DFT results

We ran RPBE on Cu/Ir(111), 250 °C, 2 Pa (remark: counted from water less hydrogen) and found that its energy of adsorbed oxygen is 0.74 eV.
When Cu/Rh(111), 190 °C, 10000 Pa is calculated with our DFT code (PBE) (remark: counted from water less hydrogen), the energy of adsorbed oxygen is 0.65 eV.
When Os₃Au-covered ruthenium (0001) strained by −1% and held at 150 °C under 100 Pa is calculated with RPBE (remark: counted from water less hydrogen), the energy of adsorbed oxygen is -0.13 eV.
We ran RPBE on Cu/Ni(111) at 220 °C and 100 Pa (remark: counted from water less hydrogen) and found that its energy of adsorbed oxygen is 1.16 eV.
When Pt/Ru(0001) under +1.5% strain at 400 °C and 100 Pa is calculated with our DFT code (PBE) (remark: counted from water less hydrogen), the energy of adsorbed oxygen is 1.84 eV.
We ran VASP (RPBE) on Au(111) with a top layer of Au₃Pd and a subsurface layer of Pd (400 °C, 10000 Pa) (remark: counted from water less hydrogen) and found that its energy of adsorbed oxygen is 2.04 eV.
When the Os(0001) surface under +2% strain at 25 °C and 100 Pa is calculated with our DFT code (PBE) (remark: counted from water less hydrogen), the energy of adsorbed oxygen is -0.21 eV.
We ran RPBE on Cu(111), 400 °C, 50 Pa (remark: counted from water less hydrogen) and found that its energy of adsorbed oxygen is 1.04 eV.